DFT results

potassium iridium oxide (K$_4$IrO$_5$) [I4, No. 79]
functional: DFT (r2SCAN)
cohesive energy per atom with spin-orbit coupling (SOC): 3.75 eV per atom